Computed values

compound	space group	system	functional	remark	result
ordered Cd0.4Zn0.6Se0.6Te0.4	R3m, #160	(11-20) biaxial strain, ε_∥ = +1%, ε_⊥ = 0	PET-OMat-S (machine-learned potential)	-	lowest Γ-point phonon frequency excluding acoustic modes (imaginary reported as negative) 11.72 cm-1
Mg2ScZn	P4mm	-	DFT (LDA)	-	formation energy -0.12 eV/atom
wurtzite Si0.5Ge0.5	P63mc, #186	under an applied pressure of 6 GPa	Tersoff (force field)	-	atomic volume 20.0 Å³/atom
Ca3Al2S6	R3, #146	-	DFT-PBEsol	doubtful	hole effective mass (harmonic mean over directions) 3.887 mₑ